Relaxed structures from a DFT study of C on Al's site at the threading edge (a-type) dislocation in AlN (P63mc)

They can include metastable forms and reference structures, such as a clean host or a free molecule. Learned potentials proposed many of the starting structures, and made any amorphous part.

The defect in the dipole's cell (Al339CN340, charge -2, net moment 1 μB), relaxed in r2SCAN:
680
Lattice="26.4386 0 -0.0002 1.6211 26.9622 -0.0001 0 0 9.9566" pbc="T T T"
Al 22.226 10.883 -0.001
Al 25.221 10.902 0
Al 23.72 13.546 0.007
Al 26.666 13.694 -0.001
Al 22.262 16.187 0.037
Al 25.155 16.244 0.029
Al 1.574 16.608 0.001
Al 26.238 19.277 0.021
Al 23.836 21.719 0.022
C 23.7 18.273 0.097
N 23.691 18.55 1.368
N 11.898 8.865 1.844
N 9 9.055 1.826
N 21.041 19.195 1.825
N 20.128 21.954 1.79
N 22.135 0.127 1.896
N 18.878 0.192 1.895
N 25.408 0.198 1.899
N 2.28 0.354 1.896
N 15.558 0.395 1.89
N 5.606 0.544 1.899
N 12.233 0.613 1.893
N 8.924 0.726 1.901
N 20.539 2.82 1.893
N 23.744 2.807 1.895
N 0.538 2.884 1.897
N 17.312 2.921 1.893
N 3.813 3.03 1.897
N 14.022 3.113 1.894
N 7.169 3.3 1.902
N 10.66 3.367 1.903
N 19.021 5.544 1.892
N 22.16 5.484 1.892
N 25.297 5.506 1.893
N 1.998 5.608 1.893
N 15.865 5.683 1.893
N 5.106 5.778 1.874
N 12.689 5.914 1.894
N 9.643 6.427 1.853
N 20.687 8.215 1.887
N 23.724 8.186 1.888
N 17.679 8.339 1.884
N 26.762 8.254 1.888
N 3.329 8.412 1.884
N 14.731 8.543 1.876
N 6.276 8.622 1.872
N 22.229 10.899 1.884
N 25.211 10.92 1.885
N 19.268 11.01 1.882
N 1.731 11.069 1.884
N 16.348 11.218 1.88
N 4.657 11.285 1.881
N 13.459 11.471 1.869
N 7.515 11.591 1.86
N 10.526 11.653 1.854
N 23.716 13.579 1.88
N 20.773 13.66 1.877
N 26.652 13.713 1.882
N 17.874 13.897 1.881
N 3.117 13.959 1.885
N 14.964 14.122 1.876
N 6.023 14.199 1.876
N 9.012 14.311 1.87
N 12.018 14.288 1.871
N 22.251 16.244 1.882
N 25.161 16.296 1.882
N 1.572 16.623 1.89
N 19.405 16.56 1.876
N 4.503 16.838 1.882
N 16.485 16.786 1.877
N 13.523 16.944 1.876
N 7.492 16.969 1.879
N 10.513 17.005 1.877
N 26.348 19.275 1.884
N 18.119 19.428 1.862
N 2.867 19.461 1.876
N 5.904 19.604 1.882
N 15.11 19.59 1.872
N 8.978 19.679 1.882
N 12.055 19.675 1.879
N 24.013 21.715 1.892
N 27.352 21.988 1.871
N 4.151 22.164 1.888
N 16.887 22.168 1.863
N 7.355 22.298 1.889
N 10.532 22.348 1.887
N 13.701 22.305 1.881
N 22.104 24.4 1.904
N 25.456 24.464 1.907
N 2.357 24.657 1.894
N 18.725 24.651 1.88
N 5.655 24.832 1.894
N 15.419 24.866 1.885
N 8.927 24.978 1.894
N 12.16 24.996 1.891
Al 22.27 18.012 2.447
Al 18.426 21.212 2.445
Al 20.342 23.714 2.45
Al 22.137 1.931 2.475
Al 18.907 1.998 2.472
Al 25.377 1.994 2.477
Al 2.215 2.14 2.478
Al 15.623 2.189 2.47
Al 5.538 2.347 2.48
Al 12.287 2.423 2.468
Al 8.915 2.572 2.469
Al 20.575 4.615 2.478
Al 23.735 4.603 2.48
Al 0.463 4.677 2.482
Al 17.404 4.718 2.476
Al 3.63 4.815 2.486
Al 14.195 4.907 2.474
Al 6.775 5.084 2.544
Al 10.909 5.197 2.466
Al 19.14 7.337 2.483
Al 22.196 7.276 2.484
Al 25.265 7.298 2.485
Al 1.885 7.399 2.485
Al 16.122 7.476 2.481
Al 4.902 7.556 2.476
Al 7.845 7.67 2.454
Al 13.167 7.688 2.473
Al 10.378 8.041 2.458
Al 20.717 10.002 2.486
Al 23.726 9.97 2.488
Al 26.735 10.04 2.487
Al 17.742 10.133 2.482
Al 3.267 10.198 2.482
Al 14.814 10.34 2.475
Al 6.2 10.401 2.473
Al 11.932 10.617 2.471
Al 9.033 10.749 2.461
Al 22.224 12.672 2.49
Al 25.219 12.693 2.491
Al 19.259 12.794 2.484
Al 1.734 12.852 2.487
Al 16.349 13.018 2.478
Al 4.648 13.078 2.479
Al 13.443 13.248 2.477
Al 7.544 13.338 2.479
Al 10.51 13.399 2.476
Al 23.719 15.329 2.509
Al 20.743 15.424 2.502
Al 26.671 15.48 2.509
Al 17.874 15.698 2.478
Al 3.108 15.757 2.484
Al 14.96 15.913 2.477
Al 6.032 15.974 2.482
Al 9.011 16.081 2.479
Al 12.004 16.061 2.478
Al 25.118 18.069 2.463
Al 1.463 18.428 2.487
Al 19.493 18.36 2.475
Al 4.425 18.627 2.478
Al 16.567 18.586 2.469
Al 13.563 18.731 2.472
Al 7.459 18.752 2.477
Al 10.516 18.788 2.475
Al 25.776 21.029 2.47
Al 2.584 21.239 2.465
Al 5.786 21.389 2.471
Al 15.26 21.379 2.46
Al 8.955 21.467 2.472
Al 12.106 21.464 2.469
Al 23.812 23.494 2.472
Al 27.178 23.759 2.469
Al 4.046 23.947 2.471
Al 17.023 23.949 2.457
Al 7.319 24.091 2.471
Al 10.546 24.145 2.47
Al 13.764 24.1 2.464
Al 22.121 26.226 2.472
Al 25.404 26.264 2.474
Al 2.283 26.441 2.474
Al 18.796 26.44 2.463
Al 5.602 26.623 2.474
Al 15.474 26.662 2.464
Al 8.917 26.787 2.471
Al 12.178 26.808 2.466
Al 21.447 20.87 2.558
N 10.444 8.018 4.321
N 11.938 10.607 4.345
N 9.054 10.768 4.317
N 22.283 18.032 4.295
N 25.075 18.089 4.315
N 21.279 20.839 4.339
N 18.906 2.021 4.382
N 22.137 1.951 4.385
N 25.376 2.018 4.385
N 2.212 2.169 4.385
N 15.621 2.221 4.38
N 5.518 2.329 4.386
N 12.285 2.453 4.387
N 8.922 2.577 4.393
N 20.577 4.627 4.381
N 23.736 4.615 4.382
N 0.462 4.691 4.382
N 17.407 4.731 4.38
N 3.633 4.832 4.383
N 14.192 4.923 4.382
N 6.781 4.989 4.376
N 10.874 5.202 4.391
N 19.148 7.333 4.374
N 22.198 7.277 4.377
N 25.265 7.3 4.377
N 1.881 7.399 4.375
N 4.891 7.55 4.362
N 16.141 7.463 4.368
N 7.889 7.729 4.37
N 13.206 7.667 4.355
N 20.715 9.993 4.374
N 23.727 9.965 4.375
N 26.736 10.034 4.374
N 17.739 10.116 4.371
N 3.267 10.187 4.37
N 14.812 10.319 4.366
N 6.21 10.38 4.37
N 22.222 12.665 4.373
N 25.22 12.687 4.374
N 1.737 12.841 4.375
N 19.251 12.778 4.371
N 16.334 12.99 4.369
N 4.66 13.057 4.372
N 13.433 13.231 4.361
N 7.555 13.326 4.356
N 10.51 13.396 4.35
N 23.718 15.333 4.375
N 20.747 15.418 4.375
N 26.657 15.482 4.386
N 3.116 15.732 4.374
N 17.852 15.659 4.367
N 14.944 15.89 4.366
N 6.04 15.958 4.368
N 11.997 16.05 4.362
N 9.013 16.072 4.364
N 19.44 18.297 4.357
N 1.477 18.397 4.375
N 4.436 18.612 4.374
N 16.537 18.561 4.362
N 7.463 18.746 4.373
N 13.548 18.72 4.367
N 10.512 18.783 4.37
N 25.985 21.046 4.372
N 2.638 21.244 4.384
N 18.338 21.213 4.354
N 5.8 21.396 4.381
N 15.229 21.382 4.369
N 8.957 21.473 4.378
N 12.098 21.468 4.374
N 23.817 23.514 4.395
N 20.322 23.756 4.365
N 27.2 23.808 4.388
N 4.053 23.972 4.385
N 17.006 23.981 4.373
N 7.323 24.109 4.384
N 13.756 24.118 4.377
N 10.547 24.157 4.38
N 22.119 26.25 4.387
N 25.405 26.291 4.389
N 2.288 26.48 4.384
N 18.787 26.483 4.375
N 5.598 26.641 4.385
N 15.466 26.695 4.38
N 8.922 26.802 4.387
N 12.178 26.825 4.383
Al 7.144 3.305 4.935
Al 10.64 3.396 4.948
Al 5.211 5.774 4.934
Al 12.651 5.933 4.942
Al 9.468 6.505 4.916
Al 6.336 8.544 4.947
Al 11.905 8.838 4.948
Al 9.057 9.049 4.926
Al 24.112 21.609 4.939
Al 22.102 24.388 4.946
Al 22.132 0.135 4.959
Al 18.874 0.205 4.953
Al 25.406 0.217 4.961
Al 2.283 0.388 4.963
Al 15.556 0.424 4.955
Al 5.6 0.56 4.958
Al 12.23 0.643 4.955
Al 8.926 0.744 4.955
Al 20.538 2.827 4.961
Al 23.745 2.818 4.963
Al 0.542 2.903 4.962
Al 17.31 2.935 4.957
Al 3.825 3.059 4.954
Al 14.015 3.139 4.954
Al 19.022 5.544 4.962
Al 22.163 5.486 4.966
Al 25.304 5.51 4.967
Al 2.019 5.614 4.961
Al 15.86 5.686 4.956
Al 20.687 8.207 4.971
Al 23.728 8.18 4.972
Al 26.773 8.247 4.971
Al 17.679 8.323 4.968
Al 3.354 8.393 4.964
Al 14.732 8.517 4.963
Al 22.228 10.89 4.977
Al 25.218 10.911 4.977
Al 19.258 10.995 4.973
Al 1.746 11.053 4.974
Al 4.68 11.247 4.966
Al 16.333 11.193 4.968
Al 13.446 11.448 4.963
Al 7.54 11.555 4.96
Al 10.527 11.637 4.956
Al 23.716 13.58 4.983
Al 20.766 13.653 4.979
Al 26.657 13.708 4.983
Al 3.134 13.933 4.972
Al 17.854 13.871 4.97
Al 14.948 14.101 4.966
Al 6.041 14.173 4.969
Al 9.015 14.295 4.964
Al 12.009 14.273 4.964
Al 22.26 16.308 4.956
Al 25.136 16.363 4.975
Al 19.374 16.536 4.976
Al 1.584 16.609 4.976
Al 4.512 16.821 4.973
Al 16.471 16.771 4.964
Al 13.515 16.933 4.966
Al 7.496 16.958 4.969
Al 10.511 16.997 4.967
Al 23.637 19.144 4.96
Al 20.967 19.172 4.987
Al 26.352 19.278 4.954
Al 18.097 19.431 4.956
Al 2.871 19.46 4.977
Al 5.906 19.604 4.972
Al 15.102 19.589 4.963
Al 8.978 19.68 4.968
Al 12.053 19.675 4.966
Al 20.042 21.962 5.017
Al 27.415 22.028 4.981
Al 4.166 22.185 4.97
Al 16.862 22.184 4.963
Al 7.359 22.312 4.967
Al 13.695 22.318 4.961
Al 10.533 22.36 4.964
Al 25.443 24.464 4.958
Al 2.357 24.695 4.966
Al 18.727 24.679 4.955
Al 5.653 24.857 4.965
Al 15.419 24.892 4.956
Al 8.931 24.997 4.962
Al 12.162 25.015 4.958
N 6.313 8.589 6.849
N 11.906 8.865 6.817
N 9.046 9.108 6.791
N 13.461 11.47 6.847
N 7.519 11.594 6.838
N 10.537 11.669 6.831
N 9.012 14.314 6.849
N 12.021 14.293 6.848
N 22.258 16.255 6.834
N 18.103 19.428 6.847
N 22.135 0.132 6.874
N 18.874 0.203 6.87
N 25.41 0.201 6.876
N 2.281 0.353 6.875
N 15.553 0.406 6.869
N 5.599 0.516 6.872
N 12.23 0.617 6.873
N 8.926 0.712 6.879
N 20.538 2.823 6.871
N 23.746 2.809 6.873
N 0.543 2.887 6.874
N 17.308 2.925 6.871
N 3.823 3.029 6.875
N 14.011 3.12 6.871
N 7.159 3.226 6.864
N 10.638 3.367 6.878
N 19.018 5.545 6.87
N 22.161 5.486 6.87
N 25.303 5.508 6.871
N 2.016 5.612 6.869
N 15.852 5.686 6.871
N 5.175 5.785 6.853
N 12.639 5.929 6.872
N 9.458 6.431 6.856
N 20.687 8.216 6.865
N 23.726 8.187 6.867
N 17.679 8.338 6.862
N 26.768 8.256 6.866
N 3.346 8.41 6.861
N 14.73 8.542 6.855
N 22.231 10.901 6.862
N 25.212 10.923 6.862
N 19.268 11.01 6.861
N 1.731 11.074 6.863
N 16.348 11.218 6.859
N 4.662 11.277 6.858
N 23.718 13.585 6.858
N 20.774 13.659 6.858
N 26.642 13.731 6.865
N 17.873 13.896 6.862
N 3.117 13.956 6.864
N 14.964 14.121 6.855
N 6.022 14.198 6.854
N 25.128 16.381 6.86
N 1.576 16.625 6.864
N 19.394 16.562 6.864
N 4.502 16.837 6.86
N 16.48 16.785 6.854
N 13.522 16.945 6.854
N 7.491 16.969 6.857
N 10.512 17.006 6.855
N 23.586 19.061 6.879
N 21.029 19.169 6.876
N 26.351 19.264 6.858
N 2.866 19.459 6.867
N 5.903 19.603 6.864
N 15.103 19.589 6.856
N 8.976 19.679 6.862
N 12.053 19.675 6.86
N 23.976 21.773 6.919
N 20.05 21.989 6.868
N 27.344 21.986 6.891
N 4.148 22.161 6.874
N 16.872 22.166 6.866
N 7.354 22.295 6.87
N 10.531 22.346 6.867
N 13.697 22.305 6.865
N 22.103 24.419 6.868
N 25.452 24.472 6.878
N 2.355 24.657 6.876
N 18.715 24.68 6.864
N 5.651 24.824 6.873
N 15.417 24.87 6.866
N 8.927 24.971 6.873
N 12.161 24.993 6.87
Al 18.905 2.004 7.448
Al 15.617 2.197 7.448
Al 12.28 2.428 7.446
Al 14.173 4.914 7.447
Al 10.845 5.197 7.431
Al 10.389 8.045 7.416
Al 6.207 10.403 7.447
Al 11.934 10.619 7.449
Al 9.047 10.784 7.45
Al 20.748 15.43 7.447
Al 22.29 17.974 7.435
Al 25.013 18.156 7.436
Al 16.568 18.585 7.447
Al 22.385 20.601 7.381
Al 25.737 21.005 7.442
Al 18.462 21.213 7.425
Al 15.259 21.377 7.444
Al 12.106 21.463 7.45
Al 23.792 23.559 7.446
Al 20.346 23.702 7.418
Al 17.03 23.951 7.434
Al 10.547 24.142 7.449
Al 13.765 24.099 7.444
Al 22.113 26.238 7.438
Al 25.405 26.272 7.45
Al 18.792 26.453 7.444
Al 15.473 26.665 7.444
Al 8.918 26.776 7.45
Al 12.18 26.802 7.446
Al 22.137 1.935 7.452
Al 25.379 1.997 7.455
Al 2.215 2.14 7.457
Al 5.516 2.291 7.465
Al 8.919 2.546 7.452
Al 20.574 4.618 7.456
Al 23.737 4.605 7.458
Al 0.471 4.68 7.46
Al 17.397 4.721 7.453
Al 3.641 4.816 7.46
Al 6.663 4.881 7.53
Al 19.14 7.338 7.461
Al 22.197 7.277 7.462
Al 25.269 7.299 7.463
Al 1.892 7.403 7.463
Al 16.121 7.477 7.46
Al 4.912 7.563 7.465
Al 13.166 7.692 7.456
Al 7.91 7.825 7.473
Al 20.718 10.003 7.463
Al 23.727 9.971 7.465
Al 26.735 10.042 7.465
Al 17.743 10.133 7.46
Al 3.266 10.2 7.461
Al 14.815 10.34 7.454
Al 22.226 12.674 7.464
Al 25.217 12.696 7.466
Al 19.259 12.795 7.461
Al 1.727 12.861 7.462
Al 16.349 13.018 7.457
Al 4.648 13.076 7.456
Al 13.443 13.248 7.454
Al 7.543 13.342 7.457
Al 10.514 13.41 7.456
Al 23.72 15.341 7.457
Al 26.644 15.516 7.45
Al 17.871 15.7 7.457
Al 3.104 15.756 7.461
Al 14.959 15.913 7.454
Al 6.03 15.974 7.459
Al 9.01 16.083 7.457
Al 12.005 16.063 7.456
Al 1.443 18.422 7.456
Al 19.501 18.379 7.457
Al 4.421 18.624 7.459
Al 13.561 18.73 7.452
Al 7.458 18.751 7.457
Al 10.515 18.788 7.455
Al 2.578 21.234 7.454
Al 5.783 21.387 7.453
Al 8.954 21.466 7.452
Al 27.167 23.765 7.45
Al 4.041 23.943 7.453
Al 7.317 24.087 7.451
Al 2.281 26.441 7.455
Al 5.595 26.609 7.456
N 3.633 4.832 9.349
N 6.767 4.991 9.307
N 10.89 5.196 9.344
N 16.14 7.464 9.346
N 4.889 7.553 9.339
N 7.877 7.734 9.34
N 13.205 7.668 9.337
N 10.443 8.03 9.271
N 17.739 10.117 9.349
N 3.269 10.186 9.347
N 14.813 10.322 9.345
N 6.208 10.384 9.339
N 11.939 10.607 9.323
N 9.053 10.763 9.306
N 22.219 12.656 9.349
N 1.743 12.839 9.349
N 19.249 12.779 9.347
N 16.339 12.998 9.348
N 4.66 13.059 9.349
N 13.435 13.234 9.339
N 7.556 13.326 9.334
N 10.511 13.395 9.33
N 23.722 15.296 9.341
N 20.757 15.418 9.332
N 26.665 15.475 9.336
N 17.88 15.682 9.349
N 14.957 15.896 9.345
N 6.036 15.96 9.347
N 9.013 16.073 9.342
N 12.002 16.052 9.342
N 19.621 18.348 9.348
N 16.606 18.566 9.346
N 13.572 18.721 9.348
N 10.517 18.784 9.35
N 21.957 20.916 9.318
N 18.493 21.194 9.346
N 20.373 23.77 9.342
N 17.032 23.969 9.35
N 18.904 2.028 9.36
N 22.139 1.959 9.362
N 25.377 2.018 9.362
N 2.209 2.165 9.362
N 15.623 2.218 9.359
N 5.52 2.331 9.37
N 12.288 2.45 9.364
N 8.923 2.581 9.374
N 20.577 4.629 9.358
N 23.737 4.617 9.359
N 0.463 4.691 9.358
N 17.406 4.732 9.356
N 14.196 4.92 9.352
N 19.147 7.333 9.352
N 22.198 7.277 9.355
N 25.266 7.299 9.355
N 1.882 7.398 9.351
N 20.713 9.991 9.351
N 23.727 9.963 9.353
N 26.739 10.03 9.352
N 25.227 12.676 9.351
N 3.107 15.738 9.354
N 22.505 17.97 9.378
N 24.909 18.057 9.378
N 1.368 18.397 9.356
N 4.398 18.612 9.355
N 7.452 18.747 9.352
N 25.714 20.989 9.364
N 2.561 21.231 9.364
N 5.777 21.393 9.361
N 15.275 21.375 9.353
N 8.954 21.472 9.357
N 12.111 21.466 9.354
N 23.778 23.579 9.381
N 27.16 23.788 9.363
N 4.038 23.962 9.364
N 7.319 24.105 9.362
N 13.765 24.112 9.356
N 10.548 24.155 9.359
N 22.116 26.279 9.362
N 25.403 26.297 9.367
N 2.28 26.467 9.364
N 18.794 26.478 9.359
N 5.597 26.637 9.365
N 15.472 26.688 9.359
N 8.92 26.801 9.365
N 12.179 26.823 9.363
Al 20.264 21.947 9.812
Al 22.134 0.147 9.937
Al 18.874 0.217 9.933
Al 25.404 0.218 9.941
Al 2.278 0.382 9.943
Al 15.56 0.419 9.933
Al 5.6 0.561 9.947
Al 12.233 0.638 9.933
Al 8.926 0.745 9.937
Al 20.538 2.831 9.939
Al 23.747 2.821 9.941
Al 0.542 2.903 9.941
Al 17.309 2.938 9.935
Al 3.82 3.06 9.939
Al 14.019 3.137 9.932
Al 7.154 3.322 9.945
Al 10.65 3.397 9.931
Al 19.022 5.545 9.94
Al 22.163 5.486 9.944
Al 25.305 5.51 9.944
Al 2.019 5.613 9.943
Al 15.862 5.686 9.933
Al 5.198 5.781 9.933
Al 12.667 5.927 9.922
Al 9.555 6.503 9.923
Al 20.686 8.206 9.949
Al 17.678 8.324 9.947
Al 3.351 8.394 9.949
Al 14.733 8.52 9.943
Al 6.323 8.555 9.948
Al 11.902 8.839 9.931
Al 9.054 9.041 9.925
Al 4.679 11.249 9.946
Al 16.335 11.197 9.946
Al 13.446 11.449 9.941
Al 7.537 11.555 9.941
Al 10.528 11.636 9.938
Al 17.86 13.882 9.948
Al 14.95 14.104 9.945
Al 6.041 14.173 9.948
Al 9.015 14.295 9.943
Al 12.01 14.273 9.944
Al 19.412 16.561 9.947
Al 16.487 16.774 9.946
Al 13.523 16.932 9.945
Al 7.494 16.958 9.948
Al 10.513 16.997 9.946
Al 21.218 19.239 9.923
Al 2.812 19.448 9.947
Al 18.196 19.419 9.934
Al 5.885 19.6 9.949
Al 15.14 19.583 9.94
Al 8.975 19.679 9.946
Al 12.064 19.673 9.944
Al 27.291 21.994 9.932
Al 4.127 22.173 9.945
Al 16.936 22.167 9.92
Al 7.35 22.308 9.944
Al 13.718 22.311 9.937
Al 10.537 22.357 9.942
Al 22.105 24.446 9.933
Al 25.426 24.475 9.948
Al 2.338 24.675 9.944
Al 18.746 24.666 9.923
Al 5.646 24.85 9.945
Al 15.432 24.881 9.931
Al 8.929 24.995 9.941
Al 12.166 25.011 9.937
Al 23.728 8.178 9.951
Al 26.774 8.244 9.95
Al 1.748 11.05 9.952
Al 19.257 10.994 9.951
Al 20.762 13.643 9.954
Al 3.135 13.934 9.951
Al 4.506 16.821 9.953
